*Ru(CO) → *Ru + *CO on Ru(0001) / harmonic transition-state theory on optB88-vdW//rev-vdW-DF2 (remark: the same calculation in rev-vdW-DF2 missed its lab check on barriers) / log10 of the forward rate constant in s⁻¹ at 200 °C: 10.1 / log10 of the forward rate constant in s⁻¹ at 300 °C: 10.5 / log10 of the forward rate constant in s⁻¹ at 400 °C: 10.9 / base-10 logarithm of the per-site reverse rate constant in s⁻¹ at 300 °C and unit coverages: 8.3